DFT results

We ran B2GP-PLYP-D3(BJ)//ωB97X-D3(BJ) on gaseous RuClBr3⁺ (doublet, cation of: tribromochlororuthenium) and found that its electronic energy of the quartet relative to the doublet is 0.42 eV.

We ran PBE0-D3(BJ)//ωB97X-D3(BJ) on gaseous Zr(NEt2) (name: (diethylamido)zirconium) (remark: a ground state's spin is unsure) and found that its electronic energy of the quartet relative to the doublet is -0.06 eV.

We ran B2GP-PLYP-D3(BJ)//ωB97X-D3(BJ) on gaseous NiCl(NH2)⁺ (doublet, cation of: amidochloronickel) (remark: a ground state's spin is unsure) and found that its electronic energy of the quartet relative to the doublet is 0.01 eV.

We ran B2GP-PLYP-D3(BJ)//ωB97X-D3(BJ) on gaseous Mo(CO)3(CNMe)⁺ (doublet, cation of: tricarbonyl(methyl isocyanide)molybdenum) and found that its electronic energy of the quartet relative to the doublet is 0.48 eV.

When gaseous Ir(OMe)2 (name: dimethoxoiridium) is calculated with r2SCAN-D4//ωB97X-D3(BJ) (remark: a ground state's spin is unsure), the electronic energy of the quartet relative to the doublet is 0.21 eV.

When gaseous Mo(PhEt)⁻ (doublet, anion of: (ethylbenzene)molybdenum) is calculated with ωB97M-V//ωB97X-D3(BJ), the electronic energy of the quartet relative to the doublet is 0.36 eV.

We ran B2GP-PLYP-D3(BJ)//ωB97X-D3(BJ) on gaseous RuHF3⁺ (doublet, cation of: trifluorohydridoruthenium) and found that its electronic energy of the quartet relative to the doublet is 0.46 eV.

We ran r2SCAN-D4//ωB97X-D3(BJ) on gaseous RhBr⁻ (doublet, anion of: rhodium monobromide) and found that its electronic energy of the quartet relative to the doublet is 0.07 eV.

When gaseous Mo(CO)3(PF3)⁺ (doublet, cation of: tricarbonyl(trifluorophosphine)molybdenum) is calculated with r2SCAN-D4//ωB97X-D3(BJ), the electronic energy of the quartet relative to the doublet is 0.54 eV.

We ran r2SCAN-D4//ωB97X-D3(BJ) on gaseous TaMe3⁻ (doublet, anion of: trimethyltantalum) (remark: a ground state's spin is unsure) and found that its electronic energy of the quartet relative to the doublet is -0.03 eV.

We ran PBE0-D3(BJ)//ωB97X-D3(BJ) on gaseous Mn(CO)4 (name: tetracarbonylmanganese) (remark: a ground state's spin is unsure) and found that its electronic energy of the quartet relative to the doublet is 0.27 eV.

We ran PBE0-D3(BJ)//ωB97X-D3(BJ) on gaseous IrHF (name: fluorohydridoiridium) (remark: a ground state's spin is unsure) and found that its electronic energy of the quartet relative to the doublet is 0.10 eV.

When gaseous Mo(C4H6)(CO)2⁺ (doublet, cation of: (butadiene)dicarbonylmolybdenum) is calculated with ωB97M-V//ωB97X-D3(BJ) (remark: a ground state's spin is unsure), the electronic energy of the quartet relative to the doublet is 0.14 eV.

We ran B2GP-PLYP-D3(BJ)//ωB97X-D3(BJ) on gaseous MoOCl(OiPr)⁻ (doublet, anion of: chloro(isopropoxo)oxomolybdenum) and found that its electronic energy of the quartet relative to the doublet is 0.37 eV.

When gaseous Ru(MeCp) (name: (methylcyclopentadienyl)ruthenium) is calculated with B2GP-PLYP-D3(BJ)//ωB97X-D3(BJ), the electronic energy of the quartet relative to the doublet is 0.53 eV.

We ran PBE0-D3(BJ)//ωB97X-D3(BJ) on gaseous WF3Cl⁻ (doublet, anion of: chlorotrifluorotungsten) and found that its electronic energy of the quartet relative to the doublet is -0.01 eV.

When gaseous Ni(acac)2⁺ (doublet, cation of: bis(acetylacetonato)nickel) is calculated with B2GP-PLYP-D3(BJ)//ωB97X-D3(BJ) (remark: a ground state's spin is unsure), the electronic energy of the quartet relative to the doublet is -0.14 eV.

We ran B2GP-PLYP-D3(BJ)//ωB97X-D3(BJ) on gaseous Ru(CO)(PMe3)⁻ (doublet, anion of: carbonyl(trimethylphosphine)ruthenium) and found that its electronic energy of the quartet relative to the doublet is 0.87 eV.

We ran PBE0-D3(BJ)//ωB97X-D3(BJ) on gaseous MnBr(CO)3⁻ (doublet, anion of: bromotricarbonylmanganese) and found that its electronic energy of the quartet relative to the doublet is 0.31 eV.

We ran ωB97M-V//ωB97X-D3(BJ) on gaseous Mo(MeCp)(CO)2 (name: dicarbonyl(methylcyclopentadienyl)molybdenum) and found that its electronic energy of the quartet relative to the doublet is 0.18 eV.

When gaseous RhO(OH)⁺ (doublet, cation of: hydroxooxorhodium) is calculated with ωB97M-V//ωB97X-D3(BJ), the electronic energy of the quartet relative to the doublet is 0.42 eV.

We ran B2GP-PLYP-D3(BJ)//ωB97X-D3(BJ) on gaseous Ru(PH3)⁻ (doublet, anion of: (phosphine)ruthenium) (remark: a ground state's spin is unsure) and found that its electronic energy of the quartet relative to the doublet is 0.12 eV.

We ran ωB97M-V//ωB97X-D3(BJ) on gaseous IrCp(NH3)⁻ (doublet, rearranged, anion of: ammine(cyclopentadienyl)iridium) and found that its electronic energy of the quartet relative to the doublet is 0.35 eV.

We ran ωB97M-V//ωB97X-D3(BJ) on gaseous MoCp(NH2)⁻ (doublet, anion of: amido(cyclopentadienyl)molybdenum) and found that its electronic energy of the quartet relative to the doublet is 0.38 eV.